Calculated properties

[r2SCAN meta-GGA] Ga2O3 with an amorphous structure, Ga atom (bonded to 5 O; 2.81 Å from the defect) at interstitial H (charge -1; as a hydroxyl; nearest metals Ga at 2.4 Å, Ga at 2.5 Å, Ga at 2.7 Å, Ga at 2.7 Å and Ga at 2.8 Å) (remark: such values missed their lab check; a learned potential made the glass; metals trap two of the electrons): C_Q (e²qQ/h) of ⁷¹Ga = 20.0 MHz, electric field gradient asymmetry parameter = 0.34
[HSE06 on r2SCAN geometries] amorphous GaZnO_x (Ga/Zn = 2/1), Ga atom (bonded to 4 O; 3.10 Å from the defect) at an O vacancy holding two H (charge +2; as one H on metal and a hydroxyl; the missing O was bonded to 2 Ga and 1 Zn; nearest metals Ga at 1.7 Å, Zn at 2.0 Å, Ga at 2.5 Å, Zn at 2.9 Å and Ga at 3.1 Å) (remark: such values missed their lab check; a learned potential made the glass; includes a lasting rearrangement of the glass): C_Q (e²qQ/h) of ⁷¹Ga = 11.4 MHz
[LAK on r2SCAN geometries] amorphous In-Ga-Zn oxide (In:Ga:Zn = 1:3:6), Ga atom (bonded to 4 O; 3.77 Å from the defect) at an O vacancy holding two H (charge 0; as two H on metals; the missing O was bonded to 4 Zn; nearest metals Zn at 1.8 Å, Zn at 2.1 Å, Zn at 2.4 Å, Zn at 2.8 Å and Ga at 3.4 Å) (remark: such values missed their lab check; a learned potential made the glass): C_Q (e²qQ/h) of ⁷¹Ga = 15.8 MHz
[LAK on r2SCAN geometries] amorphous GaZnO_x (Ga/Zn = 1/1), Ga atom (bonded to 4 O; 2.99 Å from the defect) at an O vacancy with one H 2.2 Å away (charge -1; as H on metal; the missing O was bonded to 2 Ga and 2 Zn; the metals nearest to the vacant site are Ga at 1.4 Å, Ga at 1.6 Å, Zn at 2.1 Å, Zn at 2.6 Å and Zn at 2.7 Å) (remark: such values missed their lab check; a learned potential made the glass; metals trap two of the electrons): C_Q (e²qQ/h) of ⁷¹Ga = -18.2 MHz
[r2SCAN meta-GGA] amorphous InGaO_x (In/Ga = 1/5), Ga atom (bonded to 4 O; 3.66 Å from the defect) at an O vacancy holding two H (charge +2; as one H on metal and a hydroxyl; the missing O was bonded to 3 Ga; nearest metals Ga at 1.8 Å, Ga at 2.1 Å, Ga at 2.1 Å, Ga at 3.1 Å and Ga at 3.6 Å) (remark: such values missed their lab check; a learned potential made the glass): C_Q (e²qQ/h) of ⁷¹Ga = 20.0 MHz, electric field gradient asymmetry parameter = 0.68
[HSE06 on r2SCAN geometries] amorphous In-Ga oxide (In:Ga = 1:2), Ga atom (bonded to 5 O; 3.84 Å from the defect) at an O vacancy (charge 0; the missing O was bonded to 3 Ga; nearest metals Ga at 1.6 Å, Ga at 2.0 Å, Ga at 2.1 Å, In at 3.3 Å and Ga at 3.4 Å) (remark: such values missed their lab check; a learned potential made the glass; includes a lasting rearrangement of the glass): C_Q (e²qQ/h) of ⁷¹Ga = -9.3 MHz
[LAK on r2SCAN geometries] amorphous GaZnO_x (Ga/Zn = 5/1), Ga atom (bonded to 5 O; 3.54 Å from the defect) at an O vacancy (charge 0; the missing O was bonded to 3 Ga and 1 Zn; nearest metals Ga at 1.4 Å, Ga at 1.8 Å, Zn at 2.6 Å, Ga at 2.8 Å and Ga at 3.5 Å) (remark: such values missed their lab check; a learned potential made the glass; includes a lasting rearrangement of the glass): C_Q (e²qQ/h) of ⁷¹Ga = 21.1 MHz
[HSE06 on r2SCAN geometries] In-Ga-Zn oxide (amorphous, 1:4:1 metal atomic ratio), Ga atom (bonded to 5 O; 3.48 Å from the defect) at interstitial H (charge +1; as a hydroxyl; nearest metals Ga at 2.3 Å, Ga at 2.4 Å, Ga at 2.7 Å, Ga at 3.0 Å and Ga at 3.0 Å) (remark: such values missed their lab check; a learned potential made the glass): C_Q (e²qQ/h) of ⁷¹Ga = -11.1 MHz